DFT results

With DFT (r2SCAN), we obtain for Mo (space group Im-3m) (under uniaxial tension along [211], all other stress components relaxed) a true tensile stress (at 1% tensile strain) of 2.85 GPa, a true tensile stress (at 2.5% tensile strain) of 6.94 GPa, a true tensile stress (at 5% tensile strain) of 12.9 GPa, a true tensile stress (at 7.5% tensile strain) of 17.6 GPa, a true tensile stress (at 10% tensile strain) of 21.1 GPa and a true tensile stress (at 12.5% tensile strain) of 23.5 GPa.
Calculations on TaN (space group P-6m2) (WC-type structure, under a constant hydrostatic pressure of 8 GPa, in tension along [0001], other stresses relaxed, stress and strain counted from the hydrostatic state) with RPBE yield a true tensile stress (at 15% tensile strain) of 83.4 GPa.
Calculations on an ordered alloy with Sc on 1 of 4 Al sites in AlN (space group P6₃mc) (wurtzite, charge-neutral Al₃ScN₄ supercell, space group P3m1, Sc occupying entire (0001) planes, uniaxial tension along [0001], other stress components relaxed) with RPBE yield a true tensile stress (at 1% tensile strain) of 2.38 GPa, a true tensile stress (at 2.5% tensile strain) of 6.13 GPa, a true tensile stress (at 5% tensile strain) of 12.6 GPa, a true tensile stress (at 7.5% tensile strain) of 18.8 GPa, a true tensile stress (at 10% tensile strain) of 24.0 GPa and a true tensile stress (at 12.5% tensile strain) of 27.8 GPa.
With DFT (r2SCAN), we obtain for AlRu (space group Pm-3m) ([111] tensile test at a constant confining pressure of 8 GPa, other stresses relaxed, stress and strain measured from the hydrostatically compressed state) (remark: run without spin, though a magnetic state lies lower at the highest stress; past the first instability in r2SCAN) a true tensile stress (at 15% tensile strain) of 27.9 GPa, a true tensile stress (at 17.5% tensile strain) of 28.5 GPa, a true tensile stress (at 20% tensile strain) of 28.4 GPa, a true tensile stress (at 22.5% tensile strain) of 28.2 GPa, a true tensile stress (at 25% tensile strain) of 28.4 GPa and a true tensile stress (at 27.5% tensile strain) of 28.3 GPa.